Computed values

DFT-HSE06 predicts that tetragonal LiLaTiO4 in #82 has a computed band gap of 5.70 eV. DFT-r2SCAN predicts that tetragonal NaScSbBr in #123 (spin-restricted) has a volume of 25.9 Å³ per atom. DFT-r2SCAN gives tetragonal Sr2PtIrO5 in #123 a computed band gap of 0.00 eV. DFT-r2SCAN gives tetragonal MoPt5Si in #123 a volume of 15.4 Å³ per atom. In experiments on AlN (P63mc), the cohesive energy is 5.835 eV per atom (wurtzite). AFQMC on cohesion (with the RPA's size correction) predicts that 2H-aluminium nitride has a cohesive energy by AFQMC of 5.84 eV per atom and a share of the cohesive energy that comes from correlation of 34 %. DFT-r2SCAN predicts that cubic CoNiBe2 in #225 has a computed band gap of 0.00 eV. DFT-HSE06 predicts that orthorhombic Tl2Zn3Se4 in #21 has a computed least direct gap of 1.98 eV. DFT-PBE predicts that orthorhombic ordered Na0.75Li0.25Br in #36 has a net magnetic moment of 0.00 μB per atom.